crystal, space group, system, functional, remark, result
PdAlF₆, P1̄, -, r2SCAN, the magnetic order is undecided, maximum local magnetic moment 0.65 μB; volume magnetization μ_0M 0.00 T; energy gain of the FM state over the most stable alternative spin configuration 0.0 meV per magnetic atom
LaLu(CN₂)₃(011̄2) slab, R3c, -, r2SCAN, -, E_surf 0.51 J m⁻²
Zn₂SiO₄-III, -, point defect Auᵢ, "r2SCAN, against HSE06's band edges", -, E_C − E_D 1.01 eV; depth ΔE of the deepest defect level from the closer of E_c and E_v 1.01 eV; acceptor level position above E_v 3.70 eV
Th(CN2)2, R-3, -, r2SCAN, -, crystallographic density D_x 3.59 g/cm³; E_hull (compound itself excluded from the hull) 122 meV per atom; cohesive energy E_c 6.42 eV per atom
SrBON, P21/c, -, "r2SCAN+U, at the ground state's structure", -, estimated depth of the Ce³⁺ 5d level below the conduction band edge 0.84 eV
GaHfV₂N₂, P6₃/mmc, -, r2SCAN, -, theoretical bandgap 0.00 eV
Sc₂Nb₅Ga₃Al₂₀, Cmmm, -, r2SCAN, -, mean atomic volume 16.1 A^3/atom
Cu₅FeS₄, R3m, -, r2SCAN, -, total magnetic moment per atom 0.00 μ_B/atom
Pd₃Au₃Zn₂Al₄(011̄4) slab, P3̄m1, -, r2SCAN, -, work function φ 4.80 eV
Ca₃Sc₄O₉, C2/m, -, HSE06, -, total magnetic moment per atom 0.00 μ_B/atom
Ta₂Nb₁₁Te₂₆, C2/c, -, r2SCAN+D4, -, theoretical bandgap 0.00 eV
Cs₂InRhTe₂Se₂, R3̄m, -, r2SCAN, -, formation energy -0.87 eV per atom